First-principles data

Crystal	Symmetry	Case	Theory	Result
NaLi2As	R3m	-	B3PW91	calculated band gap 1.36 eV
Li2SnO3	Cmmm	+2.4% uniaxial strain along [100]	TASK	calculated band gap 4.08 eV
Fe3AlGe2	No. 65	-	HISS	net magnetic moment 1.25 μB per atom
Cu10SnGe	No. 12	at 1.5 gigapascals	HSE06 hybrid DFT	volume 12.9 Å³ per atom
RuPtGaGe	No. 216	-	r2SCAN meta-GGA	density of states within about 0.2 eV of the Fermi level 0.979 states/eV per atom; mean Fermi velocity 3.088 10⁵ m/s; Drude plasma energy (mean over directions) 5.694 eV; resistivity times mean free path, ρλ (mean over directions) 8.393 10⁻¹⁶ Ω m²
BeCdO2	No. 31	-	HSE06 hybrid DFT	density 6.208 g/cm³; mean distance to the nearest neighbour 1.759 Å; lattice constant a 3.015 Å; lattice constant b 6.687 Å; lattice constant c 4.071 Å; mean distance from the O site to its first shell of neighbours 1.686 Å
BaCuAs	No. 194	-	DFT (PBEsol)	formation energy -0.78 eV per atom
Ta4V3	No. 191	-	DFT (PBEsol)	resistivity at 300 K 62.8 μΩ cm